Ag1 Ca3 Rh1 (Fmmm) / DFT (r2SCAN) / perceptual lightness L*: 80 / color coordinate a*: 0.00 / CIELAB b*: 6 / C*: 6
Ga6 Gd2 Tc1 (Fm-3m) / DFT (r2SCAN) / perceptual lightness L*: 76 / color coordinate a*: -4 / CIELAB b*: 5 / C*: 6